Calculated properties

At the PBEsol on HSE06 geometries level, the nitrogen–chlorine complex (N$_{C}$–Cl$_{C}$) in 4H-carborundum (space group P6$_3$mc, #186) (4H polytype, charge +1, spin 1/2, on the hexagonal site of C and the hexagonal site of C, about C1 symmetry, nucleus: Si with 3 C at 1.83 Å, 1 Cl at 2.43 Å and 2 Si at 2.64 Å, with the most spin) shows a net unpaired spin inside the atomic Voronoi polyhedron of 0.248 electrons.
According to r2SCAN on HSE06 geometries, La on Hf's site next to a vacancy of O in HfO2 (space group Pca21) (charge 0, spin 1/2, on the O site with 3 Hf at a mean 2.10 Å, about C1 symmetry, nucleus: La with 7 O at 2.30 to 2.82 Å, part of the defect, 3.68 Å from the atom with the most spin) (remark: the electron may be partly the host's own) has a net unpaired spin inside the atomic Voronoi polyhedron of 0.207 electrons.
According to r2SCAN on HSE06 geometries, beryllium at an interstitial site (Be$_{i}$) in diamond cubic elemental silicon (charge +1, spin 1/2, about D3d symmetry, nucleus: Si with 4 Si at 2.35 to 2.36 Å, 3.56 Å from the atom with the most spin, mean of 6 alike) has a net unpaired spin inside the atomic Voronoi polyhedron of 0.021 electrons.